DFT results

SiMe3Cl adsorbed on GaN(10-10), with one OH on each top Ga and one H on each top N, coverage 1.01 per nm², reacted: split into SiC3H10O (with OH from the surface, unbound) and Cl (on Ga), 1 Si-Cl bond opened | RPBE-D3//r²SCAN+rVV10 (remark: not checked against measurements; other products may be lower) | adsorption energy with surface reaction, referenced to the gas-phase molecule (exothermic negative) -1.13 eV
layered hexagonal AlN alloyed with B and Gd (4.17% and 4.17% of the cation sublattice, respectively), flat layers imposed, σ = 0, single SQS configuration, Al44B2Gd2N48 | HSE06 on r²SCAN+rVV10 geometries (remark: not checked against measurements) | ΔE relative to wurtzite 271.5 meV per formula unit
one Ar atom on free-standing 1H-MoSe2 monolayer doped with one O on an upper-face Se site, at the transition state for permeation | r²SCAN+rVV10 (remark: bonds of the sheet break open; new bonds form within the sheet) | theoretical occupied–unoccupied gap at the Brillouin-zone centre (81-atom periodic sheet) 0.56 eV
α-quartz SiO2 (P3221), Ga on Si's site next to P on Si's site, in its lowest form at each charge | DD-r²SCAN (remark: not checked against measurements) | P_min (q = 0), lowest principal value of the elastic dipole tensor Pij (P > 0 for expansion) -3.0 eV | second-largest principal component of the elastic dipole tensor for charge state 0 (positive if the defect expands the lattice) -0.4 eV | highest principal component of the elastic dipole tensor, P_max (charge state 0, positive for expansion of the host) 4.2 eV